compound & system & functional & zinc-67 nuclear quadrupole coupling constant (NQCC) [MHz] & Voronoi spin population of the atom [electrons] \\
\hline
zincite (ZnO) & pair made of a zinc vacancy and a nitrogen dopant on an oxygen site, charge -2, spin 1/2, about Cs symmetry, nucleus: Zn with 1 N at 1.90 Å and 3 O at 1.98 to 2.03 Å, 1.9 Å from the atom with the most spin, mean of 2 alike & r2SCAN on HSE06 geometries & -22.2 & 0.015 \\